Calculated properties

Compound	Space group	System	Method	Remark	Result
PtNiSiGe	P21	(100) surface, 10.8 Å film	DFT (LDA)	-	density of states within about 0.2 eV of the Fermi energy 0.392 states/eV per atom
ordered In0.5Ga0.5Te (11-20)	R-3m	8.5-Å-thick slab	DFT (PBE)	-	density of states within about 0.2 eV of the Fermi energy 0.377 states/eV per atom
CrB-type ZrNi	-	-	DFT (r2SCAN)	-	density of states within about 0.2 eV of the Fermi energy 0.575 states/eV per atom; mean Fermi speed 3.511 10⁵ m/s
W3Re	R-3m	-	DFT (r2SCAN)	-	density of states within about 0.2 eV of the Fermi energy 0.643 states/eV per atom; mean Fermi speed 6.953 10⁵ m/s
RhPtAl2 (110)	P4/mmm	8.8-Å-thick slab	DFT (r2SCAN)	-	density of states within about 0.2 eV of the Fermi energy 0.310 states/eV per atom
zinc-blende FeN	F-43m	-	DFT (r2SCAN)	-	density of states within about 0.2 eV of the Fermi energy 0.546 states/eV per atom; mean Fermi speed 4.082 10⁵ m/s
YCI	C2/m	sheet, number of layers: 1	rev-vdW-DF2	-	density of states within about 0.2 eV of the Fermi energy 0.300 states/eV per atom
ZrVMnOs	F-43m	(110) surface, 4.4 Å film	DFT (PBE)	doubtful	density of states within about 0.2 eV of the Fermi energy 1.399 states/eV per atom
rock-salt indium nitride (001)	-	4.7-Å-thick slab	DFT (PBEsol)	-	density of states within about 0.2 eV of the Fermi energy 0.138 states/eV per atom
RuIr (11-20)	P-6m2	8.2-Å-thick slab	DFT (PBE)	-	density of states within about 0.2 eV of the Fermi energy 1.570 states/eV per atom
NbMoCr2N2 (110)	P4mm	8.5-Å-thick slab	DFT (LDA)	doubtful	density of states within about 0.2 eV of the Fermi energy 0.695 states/eV per atom
ZrN (zirconium nitride)	P63/mmc	(10-10) surface, 11.1-Å-thick slab	DFT (r2SCAN)	-	density of states within about 0.2 eV of the Fermi energy 0.380 states/eV per atom
epsilon-Au3In	-	-	DFT (PBE)	-	density of states within about 0.2 eV of the Fermi energy 0.296 states/eV per atom
γ-molybdenum monocarbide	P-6m2	-	revPBE	-	density of states within about 0.2 eV of the Fermi energy 0.216 states/eV per atom; mean Fermi speed 5.526 10⁵ m/s
MoRu	Pm-3m	-	r2SCAN+D3(BJ)-ATM	-	density of states within about 0.2 eV of the Fermi energy 1.156 states/eV per atom; mean Fermi speed 4.819 10⁵ m/s; spin polarization around the Fermi energy 29.87 %; maximum spin magnetic moment on a single atom 0.685 μ_B
ordered Hf0.5Zr0.5C	P4/mmm	-	PW91	-	density of states within about 0.2 eV of the Fermi energy 0.139 states/eV per atom
VFe	-	(110) film, approximately 10 Å thick, with Al on the outermost V sites	DFT (PBEsol)	-	density of states within about 0.2 eV of the Fermi energy 0.622 states/eV per atom; spin polarization around the Fermi energy -0.41 %; maximum spin magnetic moment on a single atom 1.044 μ_B
TiNiGa	P-62m	(10-10) surface, 11.6 Å film	DFT (PBEsol)	-	density of states within about 0.2 eV of the Fermi energy 0.870 states/eV per atom
VPt2	-	(001) film, ~13 Å thick	r2SCAN+rVV10	-	density of states within about 0.2 eV of the Fermi energy 1.101 states/eV per atom
C54 titanium digermanide (100)	Fddd	3.7-Å-thick slab	DFT (r2SCAN)	-	density of states within about 0.2 eV of the Fermi energy 0.624 states/eV per atom
hexagonal tantalum disilicide (0001)	-	10.9-Å-thick slab	DFT (PBEsol)	-	density of states within about 0.2 eV of the Fermi energy 0.708 states/eV per atom
corundum-type Ti2O3	R-3c	(0001) surface, 9.3 Å film	DFT (PBEsol)	-	density of states within about 0.2 eV of the Fermi energy 1.044 states/eV per atom
Ta2NbSi6	C222	-	DFT (PBEsol)	-	density of states within about 0.2 eV of the Fermi energy 0.374 states/eV per atom
FeNi2	I4/mmm	-	DFT (r2SCAN)	-	density of states within about 0.2 eV of the Fermi energy 0.645 states/eV per atom; mean Fermi speed 4.664 10⁵ m/s; spin polarization around the Fermi energy -58.52 %; maximum spin magnetic moment on a single atom 2.949 μ_B